Calculated properties

## gas-phase dissociative electron attachment e⁻ + AlCpMe2 → AlMe2 + Cp⁻
CCSD(T)//ωB97X-D3(BJ) results
remark: not checked against measurements
thermochemical onset at 0 K: 1.61 eV

## β-Si₃N₄(0001) with 6.0 NH₂ per nm² and 6.0 NH per nm², after exchanging 0.7 NH₂ per nm² for Br, A = 1.50 nm² per surface cell
r2SCAN+rVV10 results
mean Bader charge of added Br bonded to 1 Si: -0.76 e
mean Br-Si bond distance for added Br coordinated to 1 Si: 2.294 angstrom

## rutile O₂Sn in #136, substitutional Ca impurity at the Sn site, defects of charge -2 at 1×10²⁰ cm⁻³, no scattering by free electrons or holes, mean over crystal directions
r2SCAN + T-matrix and Boltzmann transport results
remark: this method missed its lab check on dopants that give free carriers; the defect's scattering is probably a little low
κL (300 K, boundary MFP 20 nm): 10.3 W/m-K
κL (300 K, boundary MFP 100 nm): 18.8 W/m-K
κL (300 K, boundary MFP 1000 nm): 29.5 W/m-K

## loss of one H atom from adsorbed H₂O to the Al/Rh-terminated RhAl(110) surface, leaving OH* and H*
rev-vdW-DF2 results
remark: not checked against measurements
energy of reaction with all species adsorbed separately: -0.64 eV